formula, space group, method, calculated E_g [eV]
BaSrC4, C2, hybrid DFT (HSE06), 3.31